Simulation summary

| formula | symmetry | case | method | result |
|---|---|---|---|---|
| TiMo3STe7 | Pm | neutral Mo-on-Te antisite (site 4 of 7), 24-atom cell | r2SCAN+rVV10 | density of states within about 0.4 eV of the Fermi energy 0.520 states/eV per atom |
| TbIrSi₃ | I4mm, #107 | Ga at the Si position (5-fold site), 1 in 15 | GGA-PBEsol | density of states within about 0.4 eV of the Fermi energy 1.428 states/eV per atom; electron spin polarization in an energy window around E_F -81.42 %; M_tot per cell 28.94 μ_B; largest single-site spin moment (m_max) 5.820 μ_B |